compound & method & remark & activation energy relative to the separately adsorbed reactants [eV] \\
\hline
surface reaction CH2CCCH2CHC(ads) + O(ads) → CH2CCCHCHC(ads) + OH(ads) on Ir(211) & r2SCAN+rVV10//rev-vdW-DF2 & the same calculation in rev-vdW-DF2 missed its lab check & 1.23 \\
surface reaction CCHCHCHC(ads) + O(ads) → CCHCCHC(ads) + OH(ads) on Ru(0001) & optB88-vdW//rev-vdW-DF2 & the same calculation in rev-vdW-DF2 missed its lab check; the barrier may be too low, as DFT didn't follow the whole path & 2.54 \\